DFT results

compound  space group  case  method  result
CGe2Si4Sn  Pm, no. 6  +1% biaxial strain parallel to (001)  optPBE-vdW  near-Fermi-level density of states (DOS, window half-width ≈ 0.2 eV) 0.120 states/eV per atom; strain energy per atom 2.057 meV per atom; average in-plane stress (tensile positive) 1.651 GPa
BaCaIrLa2  P4/mmm, no. 123  -  PBEsol  near-Fermi-level density of states (DOS, window half-width ≈ 0.2 eV) 0.883 states/eV per atom; G_H 18.60 GPa; Young's modulus (Voigt–Reuss–Hill average) 48.19 GPa; elastic stiffness c11 88.57 GPa; elastic stiffness c12 28.83 GPa; elastic stiffness c13 17.26 GPa
vanadium aluminium carbide MAX phase  P6_3/mmc, no. 194  -2% uniaxial deformation along [11-20]  r2SCAN+D3(BJ)-ATM  near-Fermi-level density of states (DOS, window half-width ≈ 0.2 eV) 0.521 states/eV per atom; strain energy per atom 4.911 meV per atom; longitudinal stress in uniaxial tension (+) or compression (−) -6.679 GPa
As4MgWZn2  I-42m, no. 121  -  LDA  near-Fermi-level density of states (DOS, window half-width ≈ 0.2 eV) 0.129 states/eV per atom
MoRh3Ga2  P4/mmm  -  LDA  near-Fermi-level density of states (DOS, window half-width ≈ 0.2 eV) 0.504 states/eV per atom
Al2LaPtGa  I4mm  -  AM05  near-Fermi-level density of states (DOS, window half-width ≈ 0.2 eV) 0.488 states/eV per atom
AuCNb2  R-3m, no. 166  -  HSE06  near-Fermi-level density of states (DOS, window half-width ≈ 0.2 eV) 0.408 states/eV per atom; avg. Fermi velocity v_F 5.871 10⁵ m/s
Sc4HfCu  P4/mmm  -  HISS  near-Fermi-level density of states (DOS, window half-width ≈ 0.2 eV) 0.634 states/eV per atom
MoNbSi4  C2/m, no. 12  -  PBEsol  near-Fermi-level density of states (DOS, window half-width ≈ 0.2 eV) 0.281 states/eV per atom; G_H 155.7 GPa; Young's modulus (Voigt–Reuss–Hill average) 370.7 GPa; Poisson's ratio (Hill) 0.191; aggregate compressional wave velocity V_P 8.229 km/s; transverse elastic wave velocity in the polycrystal 5.088 km/s
Ni2Si  P4/nmm  -  MN12-SX  near-Fermi-level density of states (DOS, window half-width ≈ 0.2 eV) 0.118 states/eV per atom
RuTa2Ti2  I4/mmm, no. 139  -  HSE06  near-Fermi-level density of states (DOS, window half-width ≈ 0.2 eV) 0.819 states/eV per atom
Zr2Ag3  P4/nmm  +2% biaxial strain in the (100) plane, other dimensions held  LDA  near-Fermi-level density of states (DOS, window half-width ≈ 0.2 eV) 0.640 states/eV per atom
CaAuAgGe2  I-4m2  -  r2SCAN  near-Fermi-level density of states (DOS, window half-width ≈ 0.2 eV) 0.277 states/eV per atom
B2 rhodium aluminide  -  +1% biaxial strain parallel to (111)  SCAN  near-Fermi-level density of states (DOS, window half-width ≈ 0.2 eV) 0.248 states/eV per atom; avg. Fermi velocity v_F 5.868 10⁵ m/s; strain energy per atom 3.422 meV per atom; average in-plane stress (tensile positive) 4.330 GPa
Ca2NiPdZn  Imm2, no. 44  +1.5% biaxial strain parallel to (001)  r2SCAN  near-Fermi-level density of states (DOS, window half-width ≈ 0.2 eV) 0.463 states/eV per atom; strain energy per atom 2.545 meV per atom; average in-plane stress (tensile positive) 1.440 GPa
CaMg2Cd3  P4/mmm  -  PBEsol  near-Fermi-level density of states (DOS, window half-width ≈ 0.2 eV) 0.358 states/eV per atom
SSb3Sc4  Cmmm, no. 65  -  HSE06  near-Fermi-level density of states (DOS, window half-width ≈ 0.2 eV) 0.258 states/eV per atom; G_H 47.47 GPa; Young's modulus (Voigt–Reuss–Hill average) 118.1 GPa; Poisson's ratio (Hill) 0.244; aggregate compressional wave velocity V_P 5.221 km/s; transverse elastic wave velocity in the polycrystal 3.038 km/s
In3Ni2  P-3m1, no. 164  -  r2SCAN  near-Fermi-level density of states (DOS, window half-width ≈ 0.2 eV) 0.306 states/eV per atom
Si7C  Amm2  +3.38% shear strain between [100] and [001]  optB86b-vdW  near-Fermi-level density of states (DOS, window half-width ≈ 0.2 eV) 0.087 states/eV per atom
AlMg2Ti  P4/mmm, no. 123  -  r2SCAN  near-Fermi-level density of states (DOS, window half-width ≈ 0.2 eV) 0.546 states/eV per atom; avg. Fermi velocity v_F 3.996 10⁵ m/s; unscreened plasma energy averaged over polarisation directions 3.921 eV; unscreened plasma energy in the basal plane 4.201 eV; c-axis Drude plasma frequency 3.290 eV; mean ρ_0 × λ over crystal directions 16.04 10⁻¹⁶ Ω m²
Ge2MoSi2V3  Pmm2, no. 25  fixed Ti3MoSi2Ge2 cell  r2SCAN  near-Fermi-level density of states (DOS, window half-width ≈ 0.2 eV) 0.823 states/eV per atom
Al5NbRh4  P4/mmm, no. 123  -  BEEF-vdW  near-Fermi-level density of states (DOS, window half-width ≈ 0.2 eV) 0.331 states/eV per atom
Ge4HfMo  C2/m, no. 12  fixed NbMoGe4 cell  r2SCAN+SOC  near-Fermi-level density of states (DOS, window half-width ≈ 0.2 eV) 0.284 states/eV per atom
STeV  P-6m2, no. 187  -  r2SCAN+rVV10  near-Fermi-level density of states (DOS, window half-width ≈ 0.2 eV) 0.341 states/eV per atom; spin polarization near E_F -8.71 %; largest local magnetic moment (spin contribution) 1.270 μB